Simulation summary

According to PBE+U, Gd5Ge2Si (Cmcm) has a highest spin moment of any atom of 7.060 μB.